When the reaction [C6H5N]H* + MoO2Cl2 → [C6H5N]MoO2Cl* + HCl at a full inhibitor layer of aniline (bound by aniline → C6H6N* + H*; 1.4 per nm²), less one molecule per cell, on amorphous SiO₂ dried to 1.4 free OH per nm², with strained Si atoms exposed (supercell area of 1.45 nm²) is calculated with rev-vdW-DF2//r²SCAN+rVV10 (remark: not checked against measurements; one patch of a glass that a learned potential made; the slab has a lower form), the apparent barrier (transition state vs. separated reactants) is 0.64 eV, the ΔE‡ (from the adsorbed state) is 1.36 eV, the E(adsorbed products) − E(separated reactants) is 0.06 eV and the overall reaction energy, separated reactants to separated products is 0.45 eV.